crystal & symmetry & theory & heat of formation [eV atom⁻¹] \\
\hline
BiIn3Te4 & Immm & r2SCAN+rVV10 & -0.32 \\
Tl3Y2PuSe6 & C2/m & r2SCAN+rVV10 & -1.54 \\
Li2PaGeSe4 & P2/m & r2SCAN & -1.18 \\
Au2Zn3Ga & Pmc21 & r2SCAN & -0.15 \\
Tm2H2BrCl3 & P3m1 & r2SCAN+rVV10 & -2.02 \\
Sc2RhCu & Pmma & r2SCAN & -0.67 \\
Th4PSe2S & P2/m & r2SCAN+rVV10 & -1.86 \\
Li10AuN3 & P-6m2 & r2SCAN & -0.45 \\
YbPd3B & Pm-3m & r2SCAN & -0.60 \\
ZrCu2 & Cmcm & r2SCAN & -0.12 \\
Li2CoFeO4 & C2/c & r2SCAN+U & -1.73 \\
Cs9Fe2O8 & C2/c & r2SCAN+U & -1.48 \\
FrMnF3 & Pm-3m & r2SCAN+U & -2.95 \\
Ti2Ir3Pt3 & Pmmm & r2SCAN & -0.85 \\
Ta4Ir5In & Pmmm & r2SCAN & -0.55 \\
Fe5ZnAl2 & I4/mmm & r2SCAN & -0.06 \\
SrCaBi2 & P4/mmm & r2SCAN+rVV10 & -0.89 \\
Np3HfZr2N6 & C2/m & r2SCAN & -1.80 \\
NaPbBiBr6 & P-31c & r2SCAN+rVV10 & -1.09 \\
RbPb2UBr8 & P2/m & r2SCAN+U & -1.44 \\
K2Ta3WO12 & R-3m & r2SCAN & -2.68 \\
Mg4AgIn7 & C2/m & r2SCAN & -0.07 \\
Mg3Sn4 & R-3m & r2SCAN & -0.01 \\
Ca3IrAl3Si2 & P-62m & r2SCAN & -0.61 \\